Computed values

We ran HSE06 (relaxed in HSE06) on an O vacancy holding two H in amorphous In-Ga-Zn oxide (In:Ga:Zn = 1:3:6) (averaged across sites, EF at the CBM, relative to half the O₂ and half the H₂ energies) (remark: a learned potential made the glass; not checked against measurements) and found that its formation energy (charge +2) is 3.23 eV and its formation energy (charge 0) is 3.69 eV.
We ran DFT (PBEsol) on the non-close-packed step running along [112̄] on the (111) surface of scandium trialuminide (Al₃Sc) (L12 structure, unreconstructed, one layer high, from the vicinal (132) surface with terraces 5.8 Å wide, second lowest-energy edge termination in PBEsol at midway chemical potentials, whose least coordinated atom is Al with 6 neighbours, with 0.33 fewer Sc atoms per period than the crystal and its terraces would have) (remark: the same calculation in r2SCAN+rVV10 missed its lab check) and found that its step formation energy per period (chemical potentials midway between the pure elements' limits) is 1600 meV, its step formation energy per length (chemical potentials midway between the pure elements' limits) is 160.3 meV/Å, its step formation energy per period (Al-rich, at pure Al's chemical potential) is 1286 meV and its step formation energy per period (Sc-rich, at pure Sc's chemical potential) is 1913 meV.
We ran DFT-LDA on the 4-formula-unit SrTiO₃ perovskite supercell with 1 Na substituted for Sr and 1 F for O (lowest-energy config. found, zero-stress cell, s.g. Cm, pc axes a ≤ b ≤ c, monodomain, const. strain, 0 K) (remark: the same calculation in r2SCAN+rVV10 missed its lab check; functionals disagree over twofold along one direction; the cell is polar, so this may be a frozen ferroelectric's response; omits the quantum motion that keeps real SrTiO3 non-polar) and found that its lowest principal static permittivity is 62.7, its middle principal static permittivity is 86.7 and its highest principal static permittivity is 153.
We ran HSE06 (partly with r²SCAN force constants) + T-matrix and Boltzmann transport on Bi_Zn in wurtzite zinc oxide (defects of charge +1 at 1×10²⁰ cm⁻³, no scattering by free electrons or holes, mean over crystal directions) (remark: the same calculation in r2SCAN missed its lab check on dopants that give free carriers) and found that its lattice thermal conductivity at 300 K (with only the defect's mass change) is 32.2 W/(m K).
We ran r²SCAN+rVV10 on the etch reaction InF3(s) + pyridine(g) → InF3(py)(g) (py = pyridine) of bulk InF3 [R-3c] and found that its overall reaction energy per atom removed is 1.98 eV.
We ran HSE06-D3(BJ)//r²SCAN+rVV10 on trimethoxy(propyl)silane adsorbed on amorphous WO3 with 4.1 OH per nm² (a model of tungsten's native oxide) (1.46 nm² cell) (remark: not checked against measurements; one patch of a glass that a learned potential made) and found that its molecular adsorption energy (negative if bound) is -1.22 eV.
When the gas-phase reaction Li(dmap) → Li + dmap (dmap: 1-dimethylamino-2-propoxo) is calculated with a collision-limit estimate on ωB97M-V//PBE0-D3(BJ) (remark: not checked against measurements), the log10 of an upper bound on the high-pressure rate constant in s⁻¹ (200 °C) is -29.0, the log10 of an upper bound on the high-pressure rate constant in s⁻¹ (300 °C) is -20.9 and the log10 of an upper bound on the high-pressure rate constant in s⁻¹ (400 °C) is -15.3.
When O_i defect in amorphous In-Zn oxide, cation ratio In:Zn = 1:2 (at a site where it rests at charge 0 as a peroxide ion, with O bonded to Zn at 1.97 Å, Zn at 2.08 Å, and O bonded to In at 2.13 Å, In at 2.23 Å, Zn at 2.42 Å) is calculated with HSE06 hybrid DFT (remark: a learned potential made the glass; not checked against measurements, and a related check on crystals missed; a single hole may be bound too weakly; one site in one model), the transition level below conduction band (0/-1) is 0.20 eV, the transition level below conduction band (-1/-2) is 0.59 eV, the transition level above valence band (0/-1) is 1.86 eV and the transition level above valence band (-1/-2) is 1.47 eV.